Simulation summary

formula & symmetry & system & theory & remark & result \\
\hline
Pb6S4SeTe & Cm & Br substituting for S (site 4 of 4), 1 in 12 & LDA & - & computed maximum gap around the Fermi energy 0.653 eV; computed energy separation between the highest filled and lowest empty states 0.000 eV \\
tetragonal FeCoNi3 & I4mm & (110) facet, 6.9 Å thick film & HSE06 & doubtful: the cells may be in different spin or electronic states, so their differences needn't come from the stated change & net spin moment 1.5 μB/atom \\
tetragonal AgZn2Ga & P4/mmm & - & MACE-MPA-0 (machine-learned potential) & - & atomic volume 16 Å^3/atom \\
YSc3Al4 & Im-3m & - & SevenNet-0 (machine-learned potential) & - & enthalpy of formation -0.5 eV per atom \\